Computed values

formula & space group & case & method & remark & result & experimental value \\
\hline
CaGaC & P4/nmm, No. 129 & - & SevenNet-l3i5 (machine-learned potential) & - & volume 18.1 Å³ per atom & - \\
T2-MgAl2C2 & - & ε = +2% along [11-20], all other strain components zero & HSE03 & - & calculated band gap 2.21 eV & - \\
CaZn2P2 & P-3m1, No. 164 & ε = -3% along [0001], all other strain components zero & RPBE+D3 & - & mean electron mass 0.33 electron masses & - \\
L12 YIn3 & - & under an applied pressure of 8 GPa & PBEsol & - & density of states within about 0.2 eV of the Fermi level 0.436 states/eV per atom; Drude plasma energy (mean over directions) 6.510 eV; resistivity times mean free path, ρλ (mean over directions) 10.74 10⁻¹⁶ Ω m² & - \\
α-Mg & - & under an applied pressure of 1 GPa & PET-OMAD-S (machine-learned potential) & - & shear modulus (Hill average) 21.31 GPa; Young's modulus (Hill average) 54.18 GPa; elastic constant C11 69.00 GPa; elastic constant C12 28.76 GPa; elastic constant C13 21.22 GPa; elastic constant C33 74.95 GPa & Mg (P63/mmc) at ambient pressure: shear modulus 17 GPa (298 K, annealed), Young's modulus 44.7 GPa, C13 20.8 GPa (single crystal, 298 K, adiabatic); Mg (hcp, P63/mmc) at ambient pressure: C11 59.7 GPa (single crystal, 298 K); Mg (hexagonal, P63/mmc) at ambient pressure: C12 25.7 GPa (single crystal, 298 K, adiabatic), C33 61.5 GPa (single crystal, 298 K) \\
VWSi & F-43m & - & PBE+rVV10L & - & energy of formation 0.57 eV per atom & - \\
fluorite-type CoSi2 & Fm-3m, No. 225 & under an applied pressure of 5 GPa & vdW-DF-cx & without LO-TO splitting & top optical phonon 366 cm⁻¹ & - \\
ilmenite-type MgGeO3 & - & under an applied pressure of 12 GPa & PET-OMAD-S (machine-learned potential) & - & bulk modulus 228 GPa & MgGeO3 (ilmenite, R-3) at ambient pressure: bulk modulus 195 GPa (powder, isothermal, diamond anvil cell XRD) \\